DFT results

Hf1 Pt2 S6 (C2/m), two-dimensional structure, 1L
functional: PBE+D3(BJ)
EA: 4.76 eV

In6Se5S (Cm), sheet, 2 layers
functional: LAK
remark: doubtful
EA: 4.13 eV

(010) Be1 S2 Se1 Zn2 surface (Imm2), 22.2 Å thick layer
functional: DFT-PBEsol
EA: 3.27 eV

(010) Ba2 La1 O6 Ta1 surface (C2/m), 6.1 Å thick layer
functional: DFT-PBEsol
EA: 1.63 eV

(100) As1 Ga3 P2 surface (Cmc21), 17.5 Å thick layer
functional: vdW-DF-cx
EA: 3.73 eV

(11-20) wurtzite SiGe surface, slab thickness 9.8 Å, H-passivated
functional: RPBE
EA: 3.10 eV

Al2 Ga1 In3 Se6, two-dimensional structure
functional: DFT-PBEsol
remark: doubtful
EA: 3.99 eV

(11-20) Be1 S3 Se1 Zn3 surface (P3m1), 7.5 Å thick layer
functional: DFT-PBEsol
EA: 3.30 eV

CaSrO4 (I422), (100) surface, 7.3 Å film
functional: PBE0@PBE
EA: 0.69 eV

Bi4S3Se3 (C2/m), sheet, 1 layer
functional: PBE+D3
EA: 5.14 eV

(110) rutile titanium dioxide surface (P42/mnm), 9.7 Å thick layer
functional: DFT-PBEsol
EA: 6.04 eV
observed: TiO2 (rutile, P42/mnm): electron affinity 4 eV (single crystal, vacuum-reduced n-type, derived using Au work function 4.9 eV, Au Schottky barrier height)

(110) chalcopyrite zinc silicon arsenide surface, 7.9 Å thick layer
functional: DFT-PBE
EA: 4.44 eV

B2PN, sheet
functional: PBE+D4
EA: 3.32 eV

(100) Au1 P1 S4 surface (I-4), 9.8 Å thick layer
functional: DFT-PBEsol
EA: 5.04 eV

karrooite (MgTi2O5) (Cmcm), (001) surface, 5.1 Å film
functional: DFT-PBE
EA: 3.26 eV

Bi3 S1 Sb3 Se2 Te6, two-dimensional structure
functional: DFT-PBE
remark: doubtful
EA: 4.07 eV